DFT results

BaCaRu2O8 in No. 2, Cl at the O position (4-fold site), 1 in every 24 substituted
functional: HSE12
calculated width of the largest electronic gap close to EF: 2.616 eV
calculated gap between the highest occupied and lowest unoccupied levels: 2.616 eV
total spin magnetic moment of the cell: 11 Bohr magnetons
largest local spin magnetic moment μ_spin: 0.969 Bohr magnetons

LuBiO4 in I41/a
functional: HSE06
mass per unit volume: 9.742 g/cm3
mean distance to the closest neighbouring atom: 2.054 angstrom
cell parameter a: 5.259 angstrom
c-axis lattice parameter: 11.04 angstrom
mean Bi–neighbor distance (4 nearest neighbors): 2.009 angstrom

EuIrSn2 in No. 63, (001) surface, 15.0 Å thick
functional: HISS
remark: doubtful: it includes the strain energy of another functional's geometry
surface energy γ: 1.04 J m-2

TiMo in No. 59, (001) surface, 8.9 Å thick
functional: v2-sregTM
work function φ: 4.67 eV

SnPtS4 in No. 156, P at the S position (site 2 of 4), 1 in every 16 substituted
functional: rev-vdW-DF2
cell parameter a: 3.639 angstrom
c-axis lattice parameter: 10.86 angstrom
average bond length at the dopant site (3 nearest neighbors): 2.370 angstrom
relative variation of the volume per atom: -1.506 %

MnPd14Au in No. 123, Ni at the Pd position (site 3 of 5), 1 in every 28 substituted
functional: r2SCAN
electronic DOS in a window of about ±0.4 eV centered on the Fermi energy: 1.123 states/eV per atom
spin polarization near EF: -24.56 %
total spin magnetic moment of the cell: 18.12 Bohr magnetons
largest local spin magnetic moment μ_spin: 4.328 Bohr magnetons

CdO in No. 223, neutral O vacancy, periodic cell with 24 atoms
functional: PBEsol0
calculated width of the largest electronic gap close to EF: 2.613 eV
calculated gap between the highest occupied and lowest unoccupied levels: 2.613 eV
measured: undoped CdO (Fm-3m): optical gap 2.5 eV

BaCoP2O7 in No. 2, Si at the P position (site 1 of 2), 1 in every 12 substituted
functional: r2SCAN
remark: doubtful
substitution energy: 0.05 eV

Mg3Cu8In in No. 156
functional: r2SCAN
cell parameter a: 4.940 angstrom
c-axis lattice parameter: 7.999 angstrom

TlGaF6 in No. 148
functional: PBEsol+D3(BJ)
calculated gap between the highest occupied and lowest unoccupied levels: 2.781 eV

Mg8In3 in C2/m, (100) surface, 4.8 Å film
functional: PBEsol
remark: doubtful
electronic DOS in a window of about ±0.2 eV centered on the Fermi energy: 0.508 states/eV per atom

Rh2O3(II)-type Al2O3, P at the O position (site 1 of 2), 1 in every 24 substituted
functional: Hartree-Fock
calculated gap between the highest occupied and lowest unoccupied levels: 9.476 eV

two-layer pseudowollastonite (CaSiO3) in No. 15, Sb at the Ca position (site 2 of 2), 1 in every 6 substituted
functional: N12
total spin magnetic moment of the cell: 1 Bohr magnetons
largest local spin magnetic moment μ_spin: 0.322 Bohr magnetons

HfZr2TiSi8 in No. 38, Ta at the Zr position, 1 in every 8 substituted
functional: r2SCAN
substitution energy: 1.28 eV

HfZr6N7 in No. 12
functional: r2SCAN
electronic DOS in a window of about ±0.4 eV centered on the Fermi energy: 0.304 states/eV per atom

Ti3TaGa2C2 in No. 156, (11-20) surface, 6.1 Å thick
functional: HSE06
remark: doubtful: it includes the strain energy of another functional's geometry
surface energy γ: 2.69 J m-2